Computed values

TiNiGe (titanium nickel germanide) (space group Pnma) (r²SCAN geometry, b < a < c setting) was studied in r²SCAN + SOC + Boltzmann transport with a constant relaxation time (remark: the same calculation in r2SCAN missed its lab check on Hall coefficients for a constant mean free path; so anisotropic that a polycrystal's value can lie far from the mean), where its ordinary weak-field Hall coefficient at 295 K (negative if electron-like) (field along a) equals -153 ×10⁻¹⁰ m³/C, its ordinary weak-field Hall coefficient at 295 K (negative if electron-like) (field along b) equals 51.8 ×10⁻¹⁰ m³/C, its ordinary weak-field Hall coefficient at 295 K (negative if electron-like) (field along c) equals 55.6 ×10⁻¹⁰ m³/C and its ordinary weak-field Hall coefficient at 295 K (negative if electron-like) (averaged over directions) equals -15.3 ×10⁻¹⁰ m³/C.